DFT results

S substituting for Co at the Σ9 (221)[1-10] symmetric tilt grain boundary in fluorite CoSi2, GB solute coverage = 0.79 atoms nm⁻²
functional: r2SCAN meta-GGA
remark: not checked against measurements; the solute's site lies off the boundary plane
ΔE_seg, most stable site, referenced to the like site in bulk CoSi2 (negative for binding): 0.02 eV